In2AlN3 (space group I-4m2) | DFT-PBE | hole effective mass (harmonic mean over directions): 0.165 m_0 | Hill shear modulus: 67.73 GPa | isotropic Young's modulus in the Voigt–Reuss–Hill (VRH) scheme: 175.5 GPa | C11: 257.4 GPa | C12: 54.27 GPa
Zr2Ga3Al3 (space group I-4m2), -1.6% biaxial strain in the (001) plane | DFT-PBEsol | (001) out-of-plane strain: 0.780 %
PbCdTe2 (space group Pmn2_1) | DFT-PBE | volume per atom: 34.8 Å^3/atom
Pd3Ga7 (space group Im-3m) | DFT-r2SCAN | formation energy from the elements: -0.42 eV/atom